Computed values

Calculations on WSc₆O₁₂ (R3̄, no. 148) with HSE06 yield a theoretical least direct gap of 4.84 eV. With HSE06, we obtain for Ir₄Ge₅ (P4̄c2, no. 116) a theoretical least direct gap of 0.48 eV and a theoretical band gap with spin-orbit coupling of 0.41 eV. Calculations on BiTlS₂ (R3̄m, no. 166) with HSE06 yield a theoretical least direct gap of 0.84 eV. Experimentally, BiTlS2 (R-3m) has a band gap of 0.4 eV. With HSE06, we obtain for LuNaS₂ (R3̄m, no. 166) a theoretical least direct gap of 4.34 eV. Calculations on Ga₂FeF₉ (P3̄c1, no. 165) with HSE06 yield a theoretical least direct gap of 5.47 eV and a theoretical band gap with spin-orbit coupling of 5.41 eV. Calculations on CaGeO₃ perovskite (Pnma, no. 62) with HSE06 yield a theoretical least direct gap of 3.96 eV. Calculations on CaLi₄P₂ (R3̄m, no. 166) with HSE06 yield a theoretical least direct gap of 2.79 eV. With HSE06, we obtain for Cs2LiSbBr6 (Fm-3m) a theoretical least direct gap of 3.46 eV and a theoretical band gap with spin-orbit coupling of 2.91 eV.